According to r2SCAN+rVV10, monoclinic ScCI (C2/m, #12) has a calculated band-gap energy of 0.00 eV.

According to DFT (LDA), SmTcIrP2 (P4/nmm) has a formation enthalpy of -1.03 eV/atom.

According to DFT (r2SCAN), hexagonal Ca5Sb3Cl (P63/mcm, #193) has a formation enthalpy of -1.53 eV/atom.

According to DFT (r2SCAN), rhombohedral Hf6Hg4C5 (R-3m, #166) has a volume of 15.8 Å^3/atom.

At the DFT-PBE level, CsCl-type ScRh(2 1 1) surface shows a γ_surf of 1.77 J m⁻².

At the DFT (r2SCAN) level, tetragonal TiPtAl3 (I4/mmm, #139) shows a formation enthalpy of -0.74 eV/atom.

At the VASP (PBEsol with hybrid band edges) level, CuInSe2, doped with 10^20.7 cm⁻³ Zn, grown at 850 °C with anion share 1 and copper share 1 shows a log₁₀ of the free-hole density n_h in cm⁻³ of 17.56, an acceptor level E_A of 0.0386 eV and a dopant chemical potential relative to saturation of -0.273 eV.

At the DFT code (PBEsol) level, Si: silicon with 3 Si and 1 H added, in charge state +1, structure b240b1 shows a ΔE vs. initial structure of 0.35 eV.

At the r2SCAN+rVV10 level, orthorhombic Ce2MoN3(1 1 0) surface (Immm, #71) shows a γ_surf of 1.79 J m⁻².

At the golden rule with model ε(q) on k·p from HSE with spin-orbit coupling, exact exchange interpolated by composition level, the GaIn3As3P system at a strain level of −1.2 percent shows a log₁₀ C_eeh (direct) of -29.80 cm⁶/s.

According to r2SCAN+D4, orthorhombic GeO (Pca21, #29) has a net magnetization of 0.00 μB/atom.

At the DFT (r2SCAN) level, Au2ZrGa (Fm-3m) shows a D_calc of 12.71 g/cm3, a cohesive energy (E_coh) of 4.31 eV/atom and a density of states at the Fermi energy of 0.299 per eV per atom.

At the r2SCAN+rVV10 level, CsZnSb (P63/mmc) shows a net magnetization of 0.00 μB/atom.

At the VASP (PBEsol with hybrid band edges) level, ZnTe, doped with 10^19.6 cm⁻³ P, grown at 1000 °C with anion share 0.1 and 10^0 bar of hydrogen, annealed at 400 °C shows a log₁₀ of the free-hole density n_h in cm⁻³ of 19.50, a base-10 logarithm of the compensating charge per cubic centimeter of 18.89, a log10 dopant solubility [cm^-3] of 19.51 and a dopant chemical potential relative to saturation of 0.0423 eV.

According to VASP (PBE+U), the Sr–As complex in 25-nm-thick Ga20In16N36 has a defect level above the VBM of 1.068 eV, a log10 of the nonradiative SRH lifetime of -8.76 s and a log₁₀ of the internal quantum efficiency at a current density of 10 A/cm² of -0.467 %.

At the HSE06 with charge correction level, the Ba–O complex in 5-nm-thick Ga17In19N36 shows a defect level above the VBM of 0.6772 eV.